| Crystal | System | Theory | Remark | Result |
|---|---|---|---|---|
| amorphous gallium zinc oxide with an atomic Ga:Zn ratio of 1:2 | 24 Ga atoms, defect-free, quenched sample 7 | LAK on r²SCAN geometries | such values missed their lab check; a learned potential made the glass | mean absolute ⁷¹Ga quadrupolar coupling constant C_Q over all sites 14.6 MHz; mean gallium-71 quadrupolar coupling magnitude C_Q for the 23 atoms with 4 oxygen nearest neighbours 14.1 MHz |
| amorphous In-Ga oxide (In:Ga = 2:1) | 24 Ga atoms, defect-free, quenched sample 5 | r²SCAN with semicore states | such values missed their lab check; a learned potential made the glass | mean absolute ⁷¹Ga quadrupolar coupling constant C_Q over all sites 19.6 MHz; mean gallium-71 quadrupolar coupling magnitude C_Q for the 10 atoms with 4 oxygen nearest neighbours 22.0 MHz; mean gallium-71 quadrupolar coupling magnitude C_Q for the 13 atoms with 5 oxygen nearest neighbours 18.4 MHz |
| amorphous phase of In-Ga-Zn-O with 4:1:1 cation stoichiometry | 12 Ga atoms, defect-free, quenched sample 5 | r²SCAN with semicore states | such values missed their lab check; a learned potential made the glass | mean absolute ⁷¹Ga quadrupolar coupling constant C_Q over all sites 15.3 MHz; mean gallium-71 quadrupolar coupling magnitude C_Q for the 7 atoms with 4 oxygen nearest neighbours 15.2 MHz; mean gallium-71 quadrupolar coupling magnitude C_Q for the 5 atoms with 5 oxygen nearest neighbours 15.3 MHz |